Computed values

Q: What does ωB97X-D3(BJ) give for the transition state of the gas-phase reaction CoCp(CO)2 + Si(OH)4 → Co(OSi(OH)3)(CO)2 + CpH (triplet path; second reactant: a molecular model of a silanol, in a model with no Si-H; surface modeled: silica)?
A: The imaginary frequency magnitude is 1084 cm⁻¹, the Σq_Hirshfeld (atoms of reactant 1) is 0.19 e and the net unpaired spin population on the atoms from the first reactant is 1.96.

Task: estimate the r²SCAN + Landauer transport result for interstitial C at the asymmetric 52.2° grain boundary (3 -4 0)/(2 -11 10) (Σ75) in fcc Rh (site ranked 100 of 141 from the most stable by a learned potential, 0.92 solute atoms per nm²) (remark: this method missed its lab check on pure metals' clean boundaries; it moved off that site as it relaxed).
Answer: excess specific resistance relative to the clean boundary 0.011 fΩ m², resistance-area product 0.425 fΩ m², 1 − T̄ for electrons incident from the (3 -4 0) grain (T̄ = mean transmission probability) 50.0 %, 1 − T̄ for electrons incident from the (2 -11 10) grain (T̄ = mean transmission probability) 49.5 % and Landauer conductance per unit cross-sectional area 1.171 ×10¹⁵ S/m²

Q: What does a mean-field microkinetic model on r²SCAN+rVV10//rev-vdW-DF2 (worse than guessing on published processes) give for thermal ALD of TiSi2 on Si-terminated C54-TiSi2(111) from Ti(CH3CH(CH3)O)4, then SiHCl3, then H2 (doses: 10 Pa for 2 s then 100 Pa for 10 s then 100 Pa for 10 s, with 5 s purges) (remark: this model missed its lab check; the model has no sink for the precursor's carbon, so any that stays limits growth; saturation is unsure, as dense layers rebuild the surface; etching, with solid SiC favoured; that may be false, as this functional puts deposition too far uphill; the amount may depend on the film's assumed reach)?
A: The net growth per cycle (GPC) of Si at 400 °C is -10 atoms/nm² and the net growth per cycle (GPC) of Ti at 400 °C is -5.0 atoms/nm².

Task: estimate the r²SCAN+rVV10 result for the ligand transfer F* + Hacac → acac* + HF, which hands acac to a top Mg atom (originally bonded to 5 F) on MgF2(110) (1.58 nm² cell).
Answer: ΔZPE of adsorption before reaction 0 eV